Computed values

At the r2SCAN+D3(BJ)+SOC level, Cs₂SCl₄Br₂(101) in I4/mmm, no. 139 (film 11.9 angstroms in thickness) shows a surface energy σ of 0.16 J m⁻². At the WC level, Se substituting for Ta in wolframite-type ScTaO4 in P2/c (1 in 4) shows a cell spin magnetic moment of 1 Bohr magnetons and a highest spin magnetic moment among all atomic sites of 0.186 Bohr magnetons. At the r2SCAN level, Ag substituting for K in KCuS in P63/mmc (1 in 8) shows a ΔE_sub of 2.45 eV. At the PET-MAD-S 1.6 (machine-learned potential) level, barium magnesium fluoride(010) in Cmc2₁, no. 36 (film 14.6 angstroms in thickness) shows a surface energy σ of 0.40 J m⁻². According to HSE06, CoAg₃Zn₄(110) in P4/mmm, no. 123 (film 8.0 angstroms in thickness) (remark: doubtful) has a spin polarization near the Fermi level of -3.27 %. At the r2SCAN level, a neutral native Sr interstitial in SrAg₃Se₃ in R3̄, no. 148 (28-atom host supercell) shows an electronic density of states near the Fermi level (within about 0.4 eV) of 0.458 states/eV per atom. At the r2SCAN level, In₆Ga₂P₂As₅Te in Cm, no. 8 (near configuration) shows a shortest Te–Te distance of 4.060 Å. According to WC, Li₂ZnSi in F4̄3m, no. 216 has a calculated minimum direct band gap of 1.262 eV. At the SevenNet-l3i5 (machine-learned potential) level, Ba3Cu6Si2Ge in C2/m shows a heat of formation of -0.29 eV/atom. According to r2SCAN, Mn substituting for Mo (15-fold site) in Mo4Ni3 in Cmmm (1 in 16) (remark: doubtful: the cells may be in different spin or electronic states, so their differences needn't come from the stated change) has an electronic density of states near the Fermi level (within about 0.4 eV) of 0.937 states/eV per atom. At the r2SCAN level, Mg₃Y₃IrPt₂ in P31m, no. 157 shows a unit-cell parameter a of 7.318 Å and a lattice constant c of 4.083 Å. At the HSE06 level, the (010) surface of MgCoAs in Pnma (5.9 Å film) shows an electron work function of 4.41 eV. According to r2SCAN+SOC, CsPdBr₃(010) in C2/m, no. 12 (film 21.4 angstroms in thickness) has a VBM depth below vacuum of 6.32 eV. According to HSE06+D3(BJ), a free-standing 2D crystal of sodium hexachlorozirconate in R3̄, no. 148 (layer count 3) has a VBM depth below vacuum of 8.99 eV. At the PBEsol level, ordered Sc₂In₀.₅Al₀.₅ in P6̄m2, no. 187 shows a heat of formation of -0.39 eV/atom. At the MS-B86bl level, a free-standing 2D crystal of Cr₂PdTe₆ in P3̄1m, no. 162 (layer count 2) shows an electronic density of states near the Fermi level (within about 0.2 eV) of 0.354 states/eV per atom, a spin polarization near the Fermi level of 14.09 % and a highest spin magnetic moment among all atomic sites of 2.986 Bohr magnetons. At the HSE06 level, ordered MoGe₀.₅Si₁.₅(110) in P4mm, no. 99 (film 9.1 angstroms in thickness) shows an electron work function of 4.16 eV. According to r2SCAN, SrLaZn₂Si₂(112̄0) in P3̄m1, no. 164 (film 10.5 angstroms in thickness) has a surface energy σ of 1.24 J m⁻². At the PBEsol level, AcSCl(110) in F4̄3m, no. 216 (film 7.4 angstroms in thickness) shows a surface energy σ of 0.54 J m⁻². At the PBEsol level, Lu₄Hf₃O₁₂(100) in P1̄, no. 2 (film 12.0 angstroms in thickness) shows a CBM depth below vacuum of 2.02 eV. According to HSE06, the neutral O vacancy (site 1 of 6) in CuZn₂WO₆ in P1, no. 1 (30-atom host supercell) has a cell spin magnetic moment of 1 Bohr magnetons and a highest spin magnetic moment among all atomic sites of 0.750 Bohr magnetons. According to LDA, a neutral Bi-on-Sn antisite defect in Ba₃Sn₂BiO₉ in P3̄m1, no. 164 (30-atom host supercell) has an electronic density of states near the Fermi level (within about 0.4 eV) of 0.087 states/eV per atom. At the MACE-MPA-0 (machine-learned potential) level, W substituting for Nb in CrTa₂NbC₄ in R3m, no. 160 (1 out of 4) shows a ΔE_sub of 1.22 eV. According to r2SCAN, Fe substituting for Pd in PbPdF₄ in I4/mcm, no. 140 (1 out of 4) has a calculated largest energy gap near the Fermi level of 1.205 eV and a calculated energy separation between the highest filled and lowest empty states of 0.038 eV.